Computed values

Q: What does DFT-r2SCAN give for ScAlTeO6 (#163)?
A: The one-dimensional rms displacement of Sc atoms at 298 K is 0.064 angstrom, the one-dimensional rms displacement of Al atoms at 298 K is 0.061 angstrom, the one-dimensional rms displacement of Te atoms at 298 K is 0.050 angstrom and the one-dimensional rms displacement of O atoms at 298 K is 0.068 angstrom.

Q: What does HSE06+SOC give for holes in lithium monophosphide (#14)?
A: The Seebeck coefficient α for a doping density of 1e+18/cm³ at 600 K is 630 μV K⁻¹, the Seebeck coefficient α for a doping density of 1e+19/cm³ at 600 K is 432 μV K⁻¹, the Seebeck coefficient α for a doping density of 1e+20/cm³ at 600 K is 241 μV K⁻¹ and the Seebeck coefficient α for a doping density of 1e+21/cm³ at 600 K is 89 μV K⁻¹.

Task: estimate the r2SCAN+SOC result for electrons in hydrogen trititanate (#12).
Answer: maximum power factor per unit relaxation time (PF/τ) at 300 K 10 ×10¹⁰ W/(m K² s), maximum power factor per unit relaxation time (PF/τ) at 600 K 17 ×10¹⁰ W/(m K² s) and maximum power factor per unit relaxation time (PF/τ) at 900 K 18 ×10¹⁰ W/(m K² s)

Q: What does DFT-r2SCAN give for RuPO4 (Cmcm)?
A: The dNN(P–O) is 1.51 angstrom and the dNN(Ru–O) is 2.00 angstrom.

Q: What does DFT-r2SCAN give for beta-sodium bisulfate?
A: The highest polar longitudinal optical phonon frequency is 3235 1/cm.

Q: What does r2SCAN+U give for In2AlVO6 (#146) (600 K)?
A: The phonon thermal conductivity (κph) is 4.1 W/(m·K), the kL (no isotope scattering) is 4.1 W/(m·K), the lattice contribution to the thermal conductivity with 100 nm grains is 3.2 W/(m·K), the lattice thermal diffusivity αL is 1.2 mm²/s, the CV is 3.56 MJ/(m³ K) and the heat-capacity-weighted relative anharmonic linewidth (% of phonon frequency) is 4.4.

Q: What does r2SCAN+rVV10 give for GaGeS (#166) (600 K)?
A: The median group velocity of heat-carrying phonons along the direction of lowest thermal conductivity is 1.7 km s⁻¹ and the median phonon lifetime (heat-carrying modes, minimum-κ direction) is 68 ps.

Task: estimate the DFT-r2SCAN result for ordered In0.5Ga0.5F2 (#15).
Answer: average In vibrational frequency ωav 62 1/cm, average Ga vibrational frequency ωav 252 1/cm and average F vibrational frequency ωav 286 1/cm

Q: What does DFT-r2SCAN give for PdCrSnO6 (#102) (600 K)?
A: The cubic anharmonicity of the forces at classical thermal amplitudes as a percentage of the harmonic term is 19, the percentage contribution of four-phonon processes to the scattering of heat-carrying phonons is 6 and the percent of lattice heat conduction due to interband phonon tunneling is 9.

Task: estimate the DFT-r2SCAN result for ZnInGaSe2S2 (#1).
Answer: highest polar longitudinal optical phonon frequency 363 1/cm

Task: estimate the r2SCAN+SOC result for electrons in lithium aluminum molybdate (#2) (remark: The electrons are so heavy that they may hop rather than move in bands, which the calculation assumes).
Answer: maximum power factor per unit relaxation time (PF/τ) at 300 K 5.3 ×10¹⁰ W/(m K² s), maximum power factor per unit relaxation time (PF/τ) at 600 K 6.3 ×10¹⁰ W/(m K² s) and maximum power factor per unit relaxation time (PF/τ) at 900 K 7.0 ×10¹⁰ W/(m K² s)

Task: estimate the DFT-r2SCAN result for TbCuS2 (#14) (300 K).
Answer: 50% thermal conductivity accumulation frequency 39 1/cm and 90% thermal conductivity accumulation frequency 102 1/cm